Calculated properties

| formula | symmetry | system | theory | remark | result |
|---|---|---|---|---|---|
| the reaction HCOOH* → COOH* + H* on Mo(321) precovered with 2.4 (Cp) per nm² | - | 1.67 nm² cell | harmonic transition-state theory on optB88-vdW//rev-vdW-DF2 | the same calculation in rev-vdW-DF2 missed its lab check on clean surfaces' barriers; the layer has a lower arrangement that the search missed; the barrier may be far too high, as the path may not begin at the reactant's lowest pose | log10 of the forward rate constant in s⁻¹ (200 °C) 5.4; log10 of the forward rate constant in s⁻¹ (300 °C) 6.8; log10 of the forward rate constant in s⁻¹ (400 °C) 7.7; log10 of the backward rate constant in s⁻¹ (300 °C, per site at unit coverages) 4.2 |
| sinoite (Si$_{2}$N$_{2}$O) | - | $\mathrm{Mn_{Si}}$ defect, charge -1, spin 2, about C1 symmetry, nucleus: Mn with 1 O at 1.81 Å and 3 N at 1.87 to 1.96 Å, part of the defect and with the most spin | PBEsol on HSE06 geometries | not checked against measurements | quadrupole coupling eQVzz/h of ⁵⁵Mn -26.6 MHz |
| the reaction RhCl(PF3)2* + Al* → Rh(PF3)2* + AlCl* on Rh(100) | - | - | r²SCAN+rVV10//rev-vdW-DF2 | this method puts whole depositions too far uphill; a bond is so stretched that an adsorbate may be little more than its pieces; a ligand is bound by another atom than usual | reaction energy (each species adsorbed separately) -0.55 eV |
| protonolysis reaction Ti(OH)F$_{3}$(g) + H$_{2}$O(g) → Ti(OH)$_{2}$F$_{2}$(g) + HF(g) | - | - | CCSD(T)//ωB97X-D3(BJ) | the same calculation in ωB97M-V missed its lab check on transition metals' reaction enthalpies | reaction enthalpy at 298 K 37.3 kJ/mol |
| F_i in a-InGaZnO$_{4}$ | - | averaged across sites | HISS | a learned potential made the glass; not checked against measurements; a lower hop is often missed; one hop doesn't show how mobile it is | lowest single-hop barrier (charge -1, F moves to another place) 1.16 eV |
| GaCl$_{3}$/monoclinic ZrO$_{2}$($\bar{1}$11) adsorption system, bare surface | - | undissociated, 0.75 molecules/nm² | r²SCAN+rVV10 | - | net Bader charge on the adsorbate -0.12 e; vacuum level shift on adsorption 0.64 eV |
| amorphous indium-gallium oxide (1:5 In:Ga) | - | In atom (with a share of the trapped electrons; neighbours O at 2.14, 2.16, 2.29 and 2.41 Å; nearest metal Ga at 2.66 Å; 1.81 Å from the defect) at an O vacancy (charge 0; the missing O was bonded to 1 In and 2 Ga; nearest metals In at 1.8 Å, Ga at 1.8 Å, Ga at 3.0 Å, Ga at 3.1 Å and Ga at 3.5 Å) | HSE06 on r²SCAN geometries | such values missed their lab check, which had only other elements; a learned potential made the glass | quadrupole coupling C_Q of ¹¹⁵In -326 MHz; field-gradient asymmetry η 0.33 |
| α-quartz SiO$_{2}$ | P3$_{2}$21 | $\mathrm{C_{Si}}$–$\mathrm{H_{i}}$ pair, net spin moment: 0 μB for charge +1, 1 μB for charge 0, metastable defect configuration for charge 0 | HISS | one charge is never the lowest (negative U); such values missed their lab check | vertical emission energy if radiative (electron capture at charge +1) 1.05 eV; vertical photoionization energy (electron release from charge 0) 6.07 eV; vertical emission energy if radiative (hole capture at charge 0) 2.90 eV; vertical photoionization energy (hole release from charge +1) 7.92 eV |
| non-crystalline In$_{2}$O$_{3}$ | - | In atom (bonded to 6 O; 3.45 Å from the defect) at interstitial H (charge -1; as a hydroxyl; nearest metals In at 2.5 Å, In at 2.6 Å, In at 2.8 Å, In at 2.9 Å and In at 3.3 Å) | r²SCAN | not checked against measurements; a learned potential made the glass; it may ionize in a larger cell; metals trap two of the electrons, and in HSE06 such forms are almost never as stable as charge +1; without the cell's charged background, about 0.2 eV higher per unit of positive charge; with the core hole its sign may differ | initial-state In 1s binding-energy shift (relative to its element's mean in the defect-free film) -0.15 eV; initial-state In 1s binding-energy shift (relative to the same atom without the defect) -0.28 eV |
| 4H-SiC (P63mc) doped with cadmium to 3.0×10²¹ cm⁻³ (6.25% of the silicon sites) | - | ordered array of neutral impurities on hexagonal (h) sites, 4 nearest-neighbor C, pure host's r2SCAN lattice, local symmetry 3m, spin-orbit coupling neglected | LAK on r²SCAN geometries | not checked against measurements; another form is close in energy, and other methods may prefer it; one dopant per cell can't show mixed charge states | number of free carriers per dopant in the host's bands 0.00 |
| otherwise H-covered 4H-SiC(0001) | - | reaction H(g) + CH3* → CH2* + H2(g) (abstraction by a radical) at a surface Si atom, a neighbouring Si bears H, 0.98 nm² cell | transition-state theory on ωB97M-V//r²SCAN+rVV10 with a CCSD(T) cluster correction | r2SCAN+rVV10 missed its lab check on barriers | log10 of the rate of crossing the barrier in s⁻¹ (from the gas at 1 Torr, per free site, 1100 °C) 3.4; log10 of the rate of crossing the barrier in s⁻¹ (from the gas at 1 Torr, per free site, 1350 °C) 3.7; log10 of the rate of crossing the barrier in s⁻¹ (from the gas at 1 Torr, per free site, 1600 °C) 3.9 |
| the product complex of the gas-phase protolysis Cu(hfac)(cod) + HCl → Cu(cod)Cl + Hhfac | - | singlet; Hhfac: hexafluoroacetylacetone (enol), cod: 1,5-cyclooctadiene, hfac: hexafluoroacetylacetonate | PBE0-D3(BJ)//ωB97X-D3(BJ) | not checked against measurements | enthalpy at 298 K relative to the separated reactants -30.4 kJ/mol |
| bare (110)-oriented copper surface | - | ordered monolayer of the thiol C18H38S (R-SH → RS* + ½ H2, R = octadecyl), packing density 3.72 molecules/nm², 1 per supercell | BEEF-vdW on rev-vdW-DF2 geometries | not checked against measurements; without the metal adatoms that real thiolates bind; a thicker slab binds a little more weakly | reaction energy per molecule (from the uncoated surface and the gas, negative if favourable) -2.37 eV |
| initially bare cubic TaN(100), then modified (added O: 5.2 per nm²) | - | recoil ejection of O from the surface, outermost O atom with 2 O-Ta bonds to the surface, 8.864 eV recoil along the outward surface normal, 0.77 nm² cell, 0 K, single trajectory | r²SCAN molecular dynamics | - | greatest force pulling the O back 5.58 eV/Å; rise of the O at the greatest force 0.80 Å; angle of its flight from the normal (as the O comes clear) 28 degrees; kinetic energy of its lateral motion (as the O comes clear) 0.19 eV; kinetic energy of the slab (as the O comes clear) 0.27 eV; largest displacement in the slab (as the O comes clear) 0.19 Å |
| the reactant complex of the gas-phase oxidative addition MoHCp(CO)2 + SiH2Cl2 → MoH(SiH2Cl)CpCl(CO)2 | - | singlet | ωB97X-D3(BJ) | - | Si-Cl distance (bond that the reaction breaks) 2.09 Å; Si-Cl Mayer bond order (bond that the reaction breaks) 1.08; Mo-Si distance (bond that the reaction forms) 2.46 Å; Mo-Si Mayer bond order (bond that the reaction forms) 0.74; Mo-Cl distance (bond that the reaction forms) 3.76 Å; Mo-Cl Mayer bond order (bond that the reaction forms) 0.04 |
| a C dangling bond (backed by three Si, a C adatom over a second-layer C) near the interface of SiO2 on the polar faces of 4H-SiC | - | 0.5 Å into the amorphous SiO2 from interface 1, the Si face, (0001), of 4H-SiC against SiO2, total charge +1, reaction: among the atoms of C-H + H in a bond of the channel, a step that breaks C-H, Si-C and Si-H and forms C-Si and C-H | HSE06 + transition-state theory with a kT/h prefactor | one path at one site in one model; a more direct path may be much lower; this method missed its lab check | log10 of the zero-point-corrected forward rate per second (at 125 °C) 1.6; log10 of the zero-point-corrected forward rate per second (at 400 °C) 6.4; log10 of the zero-point-corrected reverse rate per second (at 125 °C) -29.8; log10 of the zero-point-corrected reverse rate per second (at 400 °C) -12.1 |
| amorphous indium-zinc oxide (2:1 In:Zn) | - | Zn atom (bonded to 4 O at 1.92 to 2.09 Å), melt-quench model no. 4, without defects | r²SCAN | such values missed their lab check; a learned potential made the glass | quadrupole coupling C_Q of ⁶⁷Zn 32.1 MHz; field-gradient asymmetry η 0.28 |
| V_O near the a-HfO$_{2}$/1L-WSe$_{2}$ interface | - | 3.2 Å into the amorphous HfO2 from interface 1, total charge 0, reaction: the O vacancy + H2 → 2 H on its cations | r²SCAN+rVV10 | one path at one site in one model; may include a change elsewhere in the stack; more than one step, with one saddle converged; only H's modes are counted; not checked against measurements | zero-point correction to the forward barrier (with hydrogen) -0.101 eV; zero-point correction to the forward barrier (with deuterium) -0.071 eV; zero-point correction to the reverse barrier (with hydrogen) -0.061 eV; zero-point correction to the reverse barrier (with deuterium) -0.043 eV; zero-point correction to the reaction energy (with hydrogen) -0.040 eV; zero-point correction to the reaction energy (with deuterium) -0.029 eV |
| Si | - | $\mathrm{B_{Si}}$–$\mathrm{Pt_{Si}}$ pair, ground-state configuration in each charge state | HSE06 | - | lowest principal value of the elastic dipole (positive if it expands the crystal) (charge -1, Fermi level at the valence band top) -18.4 eV; middle principal value of the elastic dipole (positive if it expands the crystal) (charge -1, Fermi level at the valence band top) -18.4 eV; highest principal value of the elastic dipole (positive if it expands the crystal) (charge -1, Fermi level at the valence band top) -3.7 eV |
| β-phase Si$_{3}$N$_{4}$(0001) with surface group densities of 6.0 nm⁻² (NH$_{2}$) and 6.0 nm⁻² (NH) | - | reaction N-SiH2Cl* + NH3 + NH3 → N-SiH2(NH2)* + NH3·HCl (co-reactant's ligand exchange; following N-H* + SiH2Cl2 → N-SiH2Cl* + HCl; the grafted Si is bonded to one NH of the surface), periodic surface cell, 1.50 nm² | transition-state theory on ωB97M-V//r²SCAN+rVV10 with a CCSD(T) cluster correction | r2SCAN+rVV10 missed its lab check on barriers; the products lie above the transition state; this method's largest rise lies between other states | log10 of the rate constant of crossing the barrier in s⁻¹ (from the adsorbed state, 100 °C) 7.1; log10 of the rate constant of crossing the barrier in s⁻¹ (from the adsorbed state, 200 °C) 8.2; log10 of the rate constant of crossing the barrier in s⁻¹ (from the adsorbed state, 300 °C) 8.9; log10 of the rate constant of crossing the barrier in s⁻¹ (from the adsorbed state, 400 °C) 9.3 |
| the aqueous reaction SiF3(Ge(SiH3)3) + H2O → SiF3(OH) + GeH(SiH3)3 | - | undissociated molecules at 1 mol/L in pure water, no explicit solvent | DLPNO-CCSD(T)/CBS//B3LYP-D4 plus ωB97M-V/SMD solvation | checked against only a few measurements | Gibbs energy of reaction at 25 °C -95.1 kJ/mol |
| [Zr(C$_{9}$H$_{6}$NO)(OH)$_{3}$(H$_{2}$O)] in aqueous solution | - | distorted octahedral, singlet, ligand bound by 1 phenolic O and 1 ring N; ligand, in any protonation state: 8-hydroxyquinolinate | B3LYP-D4/C-PCM with no outer waters | - | highest harmonic wavenumber 3852 cm-1 |
| HCOOH adsorbed on Si0.5Ge0.5(100), with OH on each dimer's Si and H on its Ge, on alternate sides of the row | - | coverage 0.82 per nm², intact | rev-vdW-DF2//r²SCAN+rVV10 | not checked against measurements; one random arrangement of the alloy | adsorption energy (negative if bound) -0.78 eV |
| Co | P6$_{3}$/mmc | $\mathrm{F_{i}}$ defect, FM state, most stable position, F 6-fold coordinated to Co, F chemical potential from F$_{2}$(g) | RPBE | not checked against measurements | solution energy (without zero-point energy) 1.64 eV; solution energy (with zero-point energy) 1.67 eV |
| the aqueous cleavage of the Si-N bond of Si(OH)3-NHSiH3 (a cluster model of silicon nitride) by water | - | 6 further explicit waters, in pure water, associative path | ωB97M-V/SMD//B3LYP-D4 | this method missed its lab check | Gibbs energy of the reactant complex relative to the separated reactants (25 °C) 10.6 kJ/mol; Gibbs energy of the first transition state relative to the separated reactants (Si-O forms, 25 °C) 68.2 kJ/mol; Gibbs energy of the intermediate relative to the separated reactants (adduct, 25 °C) 67.3 kJ/mol; Gibbs energy of the second transition state relative to the separated reactants (Si-N breaks, 25 °C) 71.1 kJ/mol; Gibbs energy of the product complex relative to the separated reactants (25 °C) -18.3 kJ/mol |
| 1H-MoS$_{2}$ monolayer (free-standing) with two nearest-possible S vacancies on opposite faces, plus one H atom | - | - | HSE06-D3(BJ) on r²SCAN+rVV10 geometries | r2SCAN+rVV10 missed the one such barrier measured; partly strain, at r2SCAN+rVV10's lattice constant | energy relative to the free atom (at the transition state for passing through) -2.59 eV; energy relative to ½ H2 (at the transition state for passing through) -0.33 eV; energy relative to an adatom on the pristine sheet (at the transition state for passing through) -1.82 eV |
| AlMo$_{3}$ | Pm$\bar{3}$n | $\mathrm{Ag_{Al}}$ defect | r²SCAN | - | Bader charge of Ag -0.74 e; magnetic moment of Ag 0 μB; relaxation volume 2.8 Å³; shortest Ag-Mo distance 2.79 Å |
| gaseous AlMe(NEtMe) | - | name: (ethylmethylamido)(methyl)aluminium | binary-encounter-Bethe (BEB) theory on G0W0 levels//ωB97X-D3(BJ) | this method missed its lab check | peak total electron-impact ionization cross section 18.4 Å² |
| amorphous HfO$_{2}$ bearing 6.7 fluorine atoms per square nanometer | - | surface Hf atom (bonded to 3 O and 3 F; 2.7 Å below the adsorbate-free surface's top heavy atom) beside intact adsorbed H2O2, surface coverage 0.84 nm⁻² | PBEsol ΔSCF on r²SCAN+rVV10 geometries | its lab check passed, but had no case like this; one small patch, and a learned potential made the glass; the surface is metastable, as it has a lower form; its calibration, in a metal, may not carry over; a bond of the surface opens; less sure for a transition metal in a compound | core-level Hf 4f7/2 binding energy (from the vacuum level of the adsorbate-free surface, calibrated to one measured line) 22.38 eV |
| fluorinated monoclinic ZrO2(-111), with 18.0 F per nm² | - | reaction Zr(HCOO)4* → Zr vacancy + Zr(HCOO)4(g) at a top Zr atom (originally bonded to 6 F; already out on the surface, 6.4 Å from its lattice site), in a rebuilt form of the surface, 1.33 nm² cell | RPBE//r²SCAN+rVV10 | not checked against measurements; the last uptake includes an O atom's return to its site; the surface has many rebuilt forms, and lower ones may exist; the surface is metastable, as it has a lower form | desorption energy of the etch product 0.81 eV |
| VN | P$\bar{6}$m2 | vacancy-mediated migration of Mn, at a V lattice site with a paired V vacancy, rich limits bounded by the pure elements or by spontaneously forming vacancies, no competing compounds included | RPBE on r²SCAN geometries | the same calculation in r2SCAN missed its lab check; diffusion in real samples may be far faster | activation energy of diffusion with equilibrium vacancies (V-rich) 6.24 eV; activation energy of diffusion with equilibrium vacancies (N-rich) 4.29 eV |
| α-Al$_{2}$O$_{3}$ | R$\bar{3}$c | $\mathrm{Pt_{i}}$ defect, net spin moment: 1 μB for charge -1, 0 μB for charge -2, metastable defect configuration for charge -2 | HSE06 | one charge is never the lowest (negative U); such values missed their lab check | relaxation energy (charge -1, from the geometry of charge -2) 1.44 eV; Huang Rhys factor (charge -1, from the geometry of charge -2) 44; effective phonon energy (charge -1, along the -1/-2 configuration coordinate) 26 meV; relaxation energy (charge -2, from the geometry of charge -1) 1.63 eV; Huang Rhys factor (charge -2, from the geometry of charge -1) 32; effective phonon energy (charge -2, along the -1/-2 configuration coordinate) 43 meV |